Simulation summary

When the 8-formula-unit BaTiO₃ perovskite supercell with 6 Pb substituted for Ba (one quasi-random cell, stress-free, space group P4mm, pseudocubic axes a ≤ b ≤ c) is calculated with LDA (remark: the same calculation in r2SCAN+rVV10 missed its lab check; the cell is polar, so this may be a frozen ferroelectric's response), the soft-mode frequency (E ∥ a) is 55 cm⁻¹, the soft-mode frequency ωs in the b direction is 55 cm⁻¹, the soft phonon frequency for polarization along c is 93 cm⁻¹, the Δε_soft/ε_ion along a is 0.27, the ratio of the soft-mode dielectric strength to the ionic permittivity along b is 0.27 and the relative contribution of the soft mode to the lattice dielectric constant along c is 0.21. We ran r²SCAN on r²SCAN+rVV10 geometries on a surface As atom (bonded to Ga, and to O and Ru of the adsorbate; 1.5 Å above the adsorbate-free surface's top heavy atom) beside intact adsorbed RuO4 on clean In₀.₅Ga₀.₅As(110) surface (coverage 0.69 per nm²) (remark: the alloy is an ordered stand-in; a bond of the surface opens; less sure, as electrons probably drifted into a level that the hole pulls down) and found that its Q_Bader of As (final state, incl. core-hole charge) is 0.26 e. We ran r²SCAN+rVV10 on the reaction InCl(g) → InCl* (adsorption of a growth species) on clean InP(110) surface (1.47 nm² cell) (remark: not checked against measurements) and found that its adsorption energy (negative if bound) is -1.68 eV. When a single Na atom adsorbed on the H-passivated Ge(100)-2×1 surface with one H per dimer atom is calculated with HSE06+D3(BJ)//r²SCAN+rVV10 (remark: the same calculation in r2SCAN+rVV10 missed its lab check on metal adatoms; it lies within the top layers, so is no ordinary adatom; may depend on the cell and k-mesh), the energy of adsorption from the free atom (negative for stable adsorption) is -1.024 eV. We ran HSE06-D3//r²SCAN+rVV10 on GaMe3 adsorbed on fluorinated monoclinic ZrO2(001), with 7.5 bridging F per nm² (coverage 0.93 per nm², intact) (remark: not checked against measurements) and found that its E_ads (negative for stable adsorption) is -1.13 eV. We ran r2SCAN on the La-Si pair (LaHf–SiHf) in monoclinic hafnium oxide (charge -1, C1 symmetry, local vibrational mode: the 3rd highest of 3) (remark: the structure may be metastable in r2SCAN; may lie within the host's longitudinal optical band) and found that its fractional contribution to the kinetic energy of the mode from one oxygen atom located 1.67 Å from the defect silicon is 0.29, its mode kinetic energy fraction on the defect Si is 0.24 and its fractional contribution to the kinetic energy of the mode from one oxygen atom located 1.66 Å from the defect silicon is 0.17. We ran PBEsol on wurtzite GaN alloyed with Sr and Sn at 8.33% and 8.33% of the cation sites, respectively (stress-free, one quasi-random Ga40Sr4Sn4N48 cell) (remark: not checked against measurements) and found that its piezoelectrically stiffened longitudinal sound velocity along the c axis is 7.07 km s⁻¹. When an O atom (in C3H6O2; bonded to H and C; donating an H bond to O) of reacted EtCOOH (turned into C4H9O2 (with CH3 from the slab, on Si)) on a-SiO₂ terminated by OSi(CH3)3 (2.1 nm⁻²) and OH (2.1 nm⁻²) (coverage 0.69 per nm²) is calculated with r²SCAN ΔSCF on r²SCAN+rVV10 geometries (remark: not checked against measurements; one small patch, and a learned potential made the glass; the surface is metastable, as it has a lower form; other products may be lower), the core-level O 1s binding-energy shift (relative to O bonded to H and C in gaseous EtCOOH) is -2.66 eV, the initial-state part of the O 1s shift (relative to O bonded to H and C in gaseous EtCOOH) is -1.49 eV and the final-state (screening) part of the O 1s shift (relative to O bonded to H and C in gaseous EtCOOH) is -1.17 eV. We ran r²SCAN-D4//ωB97X-D3(BJ) on the gas-phase dissociative ionization e⁻ + FeCpMe(CO)2 → FeMe(CO)2⁺ + Cp + 2 e⁻ (remark: not checked against measurements; a ground state's spin is unsure) and found that its thermochemical reaction threshold ΔE(0 K) is 11.59 eV. When perovskite CaTiO3 with 1 Y for Ca and 1 Al for Ti in 8 formula units (one quasi-random cell, stress-free, space group P1, pseudocubic axes a ≤ b ≤ c) is calculated with LDA (remark: not checked against measurements; the perovskite cell's tilts and polarity may come from its cation order), the average bond angle at the anions bridging octahedra is 152.7 ° and the largest absolute difference between a cell angle and 90° is 1.3 °. When the reaction Ru(CH2CHCHCH2)(PhEt)* → Ru(CH2CHCHCH2)* + PhEt* on Ru(0001) precovered with 10.1 H per nm² (1.59 nm² cell, PhEt: ethylbenzene) is calculated with RPBE//rev-vdW-DF2 (remark: the search may have missed a lower arrangement of the layer; the clean surface was searched harder than the layer), the ΔEa,app (covered − clean), with gas-phase reference states is 0.41 eV. We ran r²SCAN on HSE06 geometries on the C-Y pair (CO–YHf) in HZO (HfZrO₄) [Pc] (polar orthorhombic phase, Hf and Zr in alternate (001) planes, charge 0, spin 1/2, on the O site with 2 Hf and 2 Zr at a mean 2.19 Å, about C1 symmetry, nucleus: O with 1 C at 1.43 Å, 2 Zr at 2.17 to 2.22 Å and 2 Hf at 2.58 to 2.73 Å, 1.43 Å from the atom with the most spin) (remark: this charge is never the stable one; in a test radical the isotropic part was over 25% off the all-electron value) and found that its isotropic part of the ¹⁷O hyperfine tensor is -22.4 MHz and its ¹⁷O anisotropic hfi parameter (A∥ − a)/2 is -17.5 MHz.